La2Si2O7 glass, reaction La-O + CH3OH → La-OCH3 + H-O of one molecule with one La-O bond, at one 2.36 Å bond picked for a low transition state, with the attacked La bonded to 6 O, and the leaving O to 1 Si and 2 La at angles of 101° and 165° to the bond by rev-vdW-DF2 on r2SCAN+rVV10 geometries (remark: barely checked against measurements; a learned potential made the glass; other bonds change too; probably about 0.2 eV too low, to judge by coupled cluster on molecules; the search is unsure in glasses with a metal) => transition state energy ETS (referenced to the free gas and pristine glass) -0.42 eV, activation energy relative to the molecule's lowest-energy state next to the bond 0.40 eV
periclase (MgO), Ti_Mg–Va_Mg center, charge -2, spin 1, about C2v symmetry, nucleus: Ti with 6 O at 2.09 to 2.21 Å, part of the defect and with the most spin by r2SCAN on HSE06 geometries (remark: transition-metal guests' couplings missed their lab check; the orbital term is left out, and may be large; in a test radical the isotropic part was over 25% off the all-electron value) => dipolar hyperfine constant T for ⁴⁷Ti (A∥ = a_iso + 2T) -7.24 MHz